First-principles data

Q: What does r2SCAN+rVV10 give for melt-quenched amorphous (B2O3)0.379(CaO)0.621 (remark: a learned potential made the glass)?
A: The harmonic lattice specific heat C_V at 500 K is 1.01 J g⁻¹ K⁻¹ and the harmonic lattice specific heat C_V at 600 K is 1.07 J g⁻¹ K⁻¹.

Task: estimate the r2SCAN+rVV10 result for melt-quenched amorphous (Ta2O5)0.385(ZrO2)0.462(La2O3)0.154 (remark: a learned potential made the glass; this method failed its lab check; its conductivities tend to be low).
Answer: harmonic (Allen-Feldman) thermal conductivity at 600 K 0.887 W/m·K

Task: estimate the DFT-HSE06 result for Cl(i) in melt-quenched amorphous O63.64La18.18Si18.18 (remark: this method failed its lab check; a learned potential made the glass).
Answer: std. dev. of the +1/0 charge transition level (above VBM, over sites) 0.46 eV, std. dev. of the 0/-1 charge transition level (above VBM, over sites) 0.28 eV and std. dev. of the +1/-1 charge transition level (above VBM, over sites) 0.36 eV

Task: estimate the r2SCAN+rVV10 result for melt-quenched amorphous (HfO2)0.864(Y2O3)0.102(La2O3)0.034 (remark: a learned potential made the glass; this method failed its lab check; its conductivities tend to be low).
Answer: harmonic (Allen-Feldman) thermal conductivity at 100 K 0.426 W/m·K, harmonic (Allen-Feldman) thermal conductivity at 150 K 0.587 W/m·K, harmonic (Allen-Feldman) thermal conductivity at 200 K 0.707 W/m·K, harmonic (Allen-Feldman) thermal conductivity at 250 K 0.794 W/m·K, harmonic (Allen-Feldman) thermal conductivity at 400 K 0.931 W/m·K and harmonic (Allen-Feldman) thermal conductivity at 500 K 0.972 W/m·K

Q: What does a learned potential give for melt-quenched amorphous (SiO2)0.749(La2O3)0.17(TiO2)0.082?
A: The specific mass is 3.568 g/cm^3, the total atom concentration is 67.195 atoms/nm³ and the ⟨CN_cation⟩ is 4.919.

Q: What does DFT-r2SCAN give for melt-quenched amorphous (ZrO2)0.64(TiO2)0.217(Ta2O5)0.086(Al2O3)0.057 (remark: a learned potential made the glass)?
A: The ε_s is 21.401.

Q: What does r2SCAN+rVV10 give for amorphous Al38Ge37Ti25 oxide (remark: a learned potential made the glass)?
A: The gravimetric density is 3.838 g/cm^3, the modulus of elasticity in tension is 105.307 GPa, the ⟨CN_cation⟩ is 4.745, the average distance between bonded atoms is 1.836 Å and the formation energy per atom is -2.634 eV/atom.

Task: estimate the r2SCAN+rVV10 result for amorphous Si63Zn19Ti18 oxide (remark: a learned potential made the glass).
Answer: electronic dielectric constant 2.70 and ε(0) 6.25

Q: What does r2SCAN+rVV10 give for melt-quenched amorphous (ZnO)0.708(Al2O3)0.124(WO3)0.112(MgO)0.056 (remark: a learned potential made the glass; this method failed its lab check; its conductivities tend to be low)?
A: The harmonic (Allen-Feldman) thermal conductivity at 600 K is 0.841 W/m·K.

Task: estimate the r2SCAN+rVV10 result for melt-quenched amorphous As47Te53 (at.%) (remark: a learned potential made the glass).
Answer: electronic dielectric constant 16.4 and ε(0) 28.7

Task: estimate the DFT-r2SCAN result for amorphous Si51Ta32Al17 oxide (remark: a learned potential made the glass).
Answer: formation energy per atom -2.938 eV/atom

Q: What does r2SCAN+rVV10 give for melt-quenched amorphous (SnO2)0.684(SiO2)0.263(In2O3)0.053 (remark: a learned potential made the glass)?
A: The harmonic lattice specific heat C_V at 100 K is 0.170 J g⁻¹ K⁻¹, the harmonic lattice specific heat C_V at 150 K is 0.254 J g⁻¹ K⁻¹, the harmonic lattice specific heat C_V at 200 K is 0.322 J g⁻¹ K⁻¹, the harmonic lattice specific heat C_V at 250 K is 0.374 J g⁻¹ K⁻¹, the harmonic lattice specific heat C_V at 300 K is 0.414 J g⁻¹ K⁻¹ and the harmonic lattice specific heat C_V at 400 K is 0.469 J g⁻¹ K⁻¹.

Task: estimate the r2SCAN+rVV10 result for melt-quenched amorphous (SiO2)0.71(BaO)0.29 (remark: a learned potential made the glass; this method failed its lab check; its conductivities tend to be low).
Answer: harmonic (Allen-Feldman) thermal conductivity at 100 K 0.328 W/m·K, harmonic (Allen-Feldman) thermal conductivity at 150 K 0.430 W/m·K, harmonic (Allen-Feldman) thermal conductivity at 200 K 0.503 W/m·K, harmonic (Allen-Feldman) thermal conductivity at 250 K 0.557 W/m·K, harmonic (Allen-Feldman) thermal conductivity at 400 K 0.656 W/m·K and harmonic (Allen-Feldman) thermal conductivity at 500 K 0.693 W/m·K

Task: estimate the r2SCAN+rVV10 result for melt-quenched amorphous (HfO2)0.846(La2O3)0.099(BaO)0.055 (remark: a learned potential made the glass).
Answer: average Ba Born effective charge Z* 2.85 e, average Hf Born effective charge Z* 4.84 e, average La Born effective charge Z* 4.24 e and average O Born effective charge Z* -2.50 e

Task: estimate the r2SCAN+rVV10 result for amorphous Hf85Si10Ta5 oxide (remark: a learned potential made the glass).
Answer: average Hf Born effective charge Z* 5.01 e, average O Born effective charge Z* -2.42 e, average Si Born effective charge Z* 3.58 e and average Ta Born effective charge Z* 5.78 e

Q: What does DFT-HSE06 give for N(i) in melt-quenched amorphous O66.67Ge33.33 (mean over sites) (remark: this method failed its lab check; a learned potential made the glass)?
A: The Anderson effective correlation energy U for the 0 charge state is 1.49 eV and the Anderson effective correlation energy U for the -1 charge state is 1.57 eV.

Q: What does r2SCAN+rVV10 give for amorphous Si58N42 at 2.301 g/cm³ (remark: a learned potential made the glass)?
A: The modulus of elasticity in tension is 144.267 GPa, the mean coordination number ⟨r⟩ is 3.488, the average distance between bonded atoms is 1.946 Å, the formation energy per atom is -0.621 eV/atom and the p is -6.415 GPa.

Task: estimate the r2SCAN+rVV10 result for amorphous Si58B33Zn9 oxide (remark: a learned potential made the glass).
Answer: gravimetric density 2.316 g/cm^3, modulus of elasticity in tension 48.905 GPa, ⟨CN_cation⟩ 3.664, average distance between bonded atoms 1.581 Å and formation energy per atom -2.728 eV/atom

Task: estimate the r2SCAN+rVV10 result for melt-quenched amorphous Si0.9Zr0.1O0.96N0.69 (remark: a learned potential made the glass).
Answer: harmonic lattice specific heat C_V at 500 K 0.872 J g⁻¹ K⁻¹ and harmonic lattice specific heat C_V at 600 K 0.931 J g⁻¹ K⁻¹

Task: estimate the r2SCAN+rVV10 result for melt-quenched amorphous Hf0.53Al0.47O1.28N0.32 (remark: a learned potential made the glass).
Answer: specific mass 7.21 g/cm^3

Task: estimate the r2SCAN+rVV10 result for melt-quenched amorphous ZrO2–HfO2 (66 mol% ZrO2, 34 mol% HfO2) (remark: a learned potential made the glass; this method failed its lab check; its conductivities tend to be low).
Answer: harmonic (Allen-Feldman) thermal conductivity at 600 K 1.12 W/m·K

Q: What does r2SCAN+rVV10 give for amorphous Zn55Ga28Zr17 oxide (remark: a learned potential made the glass; this method failed its lab check; its conductivities tend to be low)?
A: The harmonic (Allen-Feldman) thermal conductivity at 600 K is 0.953 W/m·K.

Task: estimate the r2SCAN+rVV10 result for melt-quenched amorphous Ge31As31S38 (at.%) (remark: a learned potential made the glass).
Answer: harmonic lattice specific heat C_V at 100 K 0.248 J g⁻¹ K⁻¹, harmonic lattice specific heat C_V at 150 K 0.318 J g⁻¹ K⁻¹, harmonic lattice specific heat C_V at 200 K 0.358 J g⁻¹ K⁻¹, harmonic lattice specific heat C_V at 250 K 0.380 J g⁻¹ K⁻¹, harmonic lattice specific heat C_V at 300 K 0.394 J g⁻¹ K⁻¹ and harmonic lattice specific heat C_V at 400 K 0.409 J g⁻¹ K⁻¹

Task: estimate the r2SCAN+rVV10 result for melt-quenched amorphous (Ga2O3)0.213(In2O3)0.206(SnO2)0.411(ZnO)0.17 (remark: a learned potential made the glass).
Answer: minimum thermal conductivity κ_min at 300 K from the Cahill model 0.95 W/m·K, Cahill minimum lattice thermal conductivity κ_min at high temperature 1.1 W/m·K, longitudinal wave velocity 5.09 km/s and transverse sound speed c_T 2.59 km/s